Calculations on orthorhombic MgB2C2 [No. 58] (strained +3.6% in shear between [010] and [001]) with DFT-LDA yield a strain energy per atom of 2.457 meV/atom and a stress in shear of 2.455 GPa.